Calculated properties

the gas-phase dissociation BH(OEt) → B(OEt) + H; CCSD(T)//ωB97X-D3(BJ) (remark: not checked against measurements); BDE at 0 K: 2.30 eV